Calculated properties

crystal & symmetry & system & theory & result \\
\hline
Pb5HfTi4O15 & Cm & - & r2SCAN meta-GGA & average volume per atom 13 Å3/atom \\
hexagonal Mn5Si3(10-10) slab & - & - & r2SCAN meta-GGA & electron work function 4.7 eV \\
Cu4MnTe4(100) slab & C2/m, #12 & - & r2SCAN meta-GGA & surface energy per unit area 0.1 J/m^2 \\
ZnTi2V2N3 & P63/mmc, #194 & - & r2SCAN meta-GGA & E_f -1.4 eV per atom \\
ZnBeGe2N4 & I-4, #82 & Cr at the Ge position (Cr_Ge) & r²SCAN, against HSE06's band edges & EC − ED 2.32 eV; depth ΔE of the deepest defect level from the closer of Ec and Ev 1.51 eV; acceptor level above the VBM 3.23 eV \\
Ag2HgSiSe4 & I-4, #82 & - & HSE06 hybrid DFT & calculated band gap Eg 1.3 eV \\
Ba2ZnO3 & C2/c & - & r2SCAN meta-GGA & static εr 19 \\
Mg2CdS3 & Cc & - & HSE06 hybrid DFT & calculated band gap Eg 3.6 eV \\